{"compound": "near-interface O vacancy in SiO₂/Si(001)", "system": "0.1 Å into the Si from interface 1, total charge 0, reaction: Si-Si + HF → Si-F + H-Si", "method": "DFT-HSE06", "remark": "one path at one site in one model; not checked against measurements", "forward activation energy [eV]": 1.60, "E_TS − E_FS [eV]": 2.00, "energy of the final state relative to the initial state [eV]": -0.41}
{"compound": "intact O site in the near-interface region of HfO₂ on Si(001)", "system": "0.0 Å into the Si from interface 1, the upper (001) face of Si against HfO2, total charge +1, reaction: H in a bond of the channel → H on the interface's O", "method": "HISS", "remark": "one path at one site in one model; an end point may not be fully relaxed; the path dips below its start; not checked against measurements", "forward activation energy [eV]": 1.87}
{"compound": "•Si≡C3 defect near the interface of SiO₂ on polar-face 4H-SiC in model 3", "system": "0.6 Å into the 4H-SiC from interface 1, the Si face, (0001), of 4H-SiC against SiO2, total charge 0, reaction: Si-H → bare Si + H on a nearby anion", "method": "RPBE", "remark": "one path at one site in one model; the same calculation in HSE06 missed its lab check", "forward activation energy [eV]": 3.05, "E_TS − E_FS [eV]": 0.00, "energy of the final state relative to the initial state [eV]": 3.04}
{"compound": "V_N near the SiO₂/GaN(11̄00) interface", "system": "1.7 Å into the GaN from interface 1, total charge +1, reaction: the N vacancy + H2 → 2 H on its cations", "method": "DFT-r2SCAN", "remark": "one path at one site in one model; may include a change elsewhere in the stack; not checked against measurements", "forward activation energy [eV]": 0.05, "E_TS − E_FS [eV]": 1.52, "energy of the final state relative to the initial state [eV]": -1.47}
{"compound": "Ga dangling bond back-bonded to three N atoms near the interface of SiO₂ on the polar faces of Al₀.₂₅Ga₀.₇₅N", "system": "0.6 Å into the Al0.25Ga0.75N from interface 1, the metal face, (0001), of Al0.25Ga0.75N against SiO2, total charge 0, reaction: Ga• + H2O → Ga-OH + H", "method": "RPBE", "remark": "one path at one site in one model; the released atom ends up bonded, not free; more than one step, with one saddle converged; not checked against measurements", "forward activation energy [eV]": 1.45}
{"compound": "an O vacancy near the interface of monoclinic HfO2(001) on amorphous SiO2", "system": "6.0 Å into the amorphous SiO2 from interface 1, total charge 0, reaction: Si-Si + NH3 → Si-NH2 + H-Si", "method": "RPBE", "remark": "one path at one site in one model; not checked against measurements", "forward activation energy [eV]": 1.88, "E_TS − E_FS [eV]": 2.04, "energy of the final state relative to the initial state [eV]": -0.16}
{"compound": "an As dangling bond (backed by one As, one Ga and one In) near the interface of Al2O3 on As-terminated In0.5Ga0.5As(001)", "system": "1.4 Å into the In0.5Ga0.5As from interface 2, the lower As-terminated (001) face of In0.5Ga0.5As against Al2O3, total charge 0, reaction: among the atoms of As-H + HCl, a step that breaks As-H, As-H and Ga-As and forms As-As and H-H", "method": "RPBE", "remark": "one path at one site in one model; a more direct path may be much lower; not checked against measurements", "forward activation energy [eV]": 1.49, "E_TS − E_FS [eV]": 0.77}
{"compound": "a Ge dangling bond (backed by two O and one Ge) near the interface of GeO2 on Ge(001) (model 2)", "system": "1.1 Å into the amorphous GeO2 from interface 1, total charge 0, reaction: Ge-H → bare Ge + H on a nearby anion", "method": "HISS", "remark": "one path at one site in one model; an end point may not be fully relaxed; not checked against measurements", "forward activation energy [eV]": 1.36}
{"compound": "near-interface O vacancy in Si₄O₅N₂/Si(001)", "system": "4.7 Å into the amorphous Si4O5N2 from interface 1, total charge 0, reaction: among the atoms of Si-Si + HF, a step that breaks F-H and forms Si-H and Si-F", "method": "DFT-HSE06", "remark": "one path at one site in one model; a more direct path may be much lower; the start is hardly a minimum; the reactants have a lower arrangement; not checked against measurements", "forward activation energy [eV]": 0.00}
{"compound": "a regular Hf-O bond near the interface of amorphous HfO2 on monolayer WS2", "system": "2.2 Å into the amorphous HfO2 from interface 1, total charge 0, reaction: Hf-O + HF → Hf-F + H-O", "method": "r2SCAN+rVV10", "remark": "one path at one site in one model; the start was held apart, and is no minimum; a doubtful saddle; no saddle lies above both ends; not checked against measurements", "forward activation energy [eV]": 0.00}
{"compound": "ordinary Si-Si bond close to the interface of SiO₂ with Si₀.₇₅Ge₀.₂₅(001) coherently strained to Si", "system": "1.5 Å into the Si0.75Ge0.25 from interface 1, total charge 0, reaction: Si-Si + H2 → Si-H + H-Si", "method": "DFT-r2SCAN", "remark": "one path at one site in one model; not checked against measurements", "forward activation energy [eV]": 1.05, "E_TS − E_FS [eV]": 1.46, "energy of the final state relative to the initial state [eV]": -0.41}